Calculated properties

We ran RPBE on S diffusion along the coincidence interface of Cu(111) with bcc Ta(110) (matched at 14:10 surface cells, rotated by 10.2°, Ta strained by 3.1% and -2.7%) (remark: the same calculation in r2SCAN missed its lab check; an idealized interface) and found that its energy of the segregated solute minus that at its most stable site in bulk Cu is -1.82 eV. When Ru at the Σ17 (410)[001] symmetric tilt grain boundary in fcc Cu (1.26 solute atoms per nm²) is calculated with RPBE (remark: the same calculation in r2SCAN missed its lab check), the solute segregation energy from its most stable site in bulk Cu to the most favourable segregation site (negative for exothermic segregation) is -0.04 eV. When Bi diffusion along the coincidence interface of Cu(111) with N-terminated WC-type TaN(0001) (matched at 4:3 surface cells, rotated by 30°, TaN strained by -0.6% and -0.6%) is calculated with PBEsol (remark: the same calculation in r2SCAN missed its lab check; an idealized interface), the energy of the segregated solute minus that at its most stable site in bulk Cu is -0.04 eV. When N diffusion along the coincidence-site-lattice interface between Cu(111) and O-terminated α-quartz SiO2(0001) (matched at 4:1 surface cells, rotated by 0°, SiO2 strained by 2.8% and 2.8%) is calculated with RPBE (remark: the same calculation in r2SCAN missed its lab check; an idealized interface; some host atoms leave their sites in the lowest form), the energy of the segregated solute minus that at its most stable site in bulk Cu is -0.34 eV.